RPBE run on Cu (Fm-3m, no. 225), under uniaxial tension along [211], all other stress components relaxed (remark: the same calculation in r2SCAN missed its lab check; in r2SCAN an instability sets in before the peak) finished: ideal tensile strength σ_ideal at the first Cauchy stress maximum = 11.8 GPa